We ran PET-MAD-S 1.6 (machine-learned potential) on a neutral germanium self-interstitial (Ge_i) in ordered Si0.5Ge0.5 (Pmna) (-3% biaxial (001) strain, 32-atom supercell, Ge-rich conditions) and found that its defect formation energy is 4.68 eV.

When a neutral missing nitrogen atom (v_N) in willemite-II Si3N4 (N-rich environment, 28 atoms per supercell) is calculated with SevenNet-0+D3(BJ) (machine-learned potential), the defect formation energy is 5.43 eV.

When a neutral missing silicon atom (v_Si) (site 2 of 4) in C1 Si4 (C2/m) (Si-rich environment, 30 atoms per supercell) is calculated with MACE-MPA-0 (machine-learned potential), the defect formation energy is 0.46 eV.

We ran PBEsol on a neutral Si vacancy (site 8 of 10) in SnGeSi10 (Cm) (36-atom cell, from the pure elements) (remark: doubtful) and found that its defect formation energy is 3.32 eV.

We ran PBEsol on a neutral missing nitrogen atom (v_N) (site 1 of 6) in ordered Hf0.5Zr0.5N (Pm) (24 atoms per supercell, pure elements as reference) and found that its defect formation energy is 3.38 eV.

When a neutral gold antisite on the silver site (Au_Ag) in L12 Au3Ag (Ag-rich environment, 32 atoms per supercell) is calculated with r2SCAN, the defect formation energy is 0.30 eV.

We ran PBE on a neutral oxygen interstitial (O_i) in Ga3 Pt1 Y1 (I-4m2) (25 atoms per supercell, pure elements as reference) (remark: doubtful: it includes the strain energy of another functional's geometry) and found that its defect formation energy is -2.26 eV.

We ran optB88-vdW on a neutral missing sulfur atom (v_S) (site 2 of 4) in Mo1 S1 Se1 (P3m1) (36 atoms per supercell, pure elements as reference) (remark: doubtful: it includes the strain energy of another functional's geometry) and found that its defect formation energy is 3.22 eV.

We ran r2SCAN on a neutral missing sulfur atom (v_S) in S1 Se1 Zr1 (Imma) (24 atoms per supercell, pure elements as reference) and found that its defect formation energy is 3.40 eV.

We ran PBE on a neutral Mo vacancy (site 2 of 4) in W3Mo5 (Pmmm) (32-atom cell, W-rich) (remark: doubtful) and found that its defect formation energy is 3.07 eV.

When a neutral Te vacancy in Cu3TeS3Cl (R3m) (32-atom cell, from the pure elements) is calculated with PET-OMat-S+D3(BJ) (machine-learned potential), the defect formation energy is 1.87 eV.

When a neutral Ti vacancy in A15 Ti3Hg (Pm-3n) (32-atom cell, Ti-rich) is calculated with PBE, the defect formation energy is 2.36 eV.